Simulation summary

When Nb2Co2SiGe (No. 115) ([001] axis strained uniaxially by -2.4%) is calculated with HSE06, the calculated smallest direct gap is 1.818 eV, the hole mass (harmonic mean over directions) is 0.591 m_e, the energy relative to the unstrained cell is 8.523 meV/atom and the uniaxial stress, positive in tension is -7.864 GPa.
When HfSnPt2S8 (P2/m) is calculated with vdW-DF-C09, the calculated smallest direct gap is 0.967 eV.